Calculations on Pd_4 on the α-cristobalite SiO2(101) surface, surface F concentration 4.9 nm⁻² (best structure from the search, no reaction with the substrate) with r²SCAN+rVV10 (remark: this method missed its lab check; this method wrongly makes the bulk metal magnetic) yield an energy per atom relative to the bulk metal of 2.29 eV.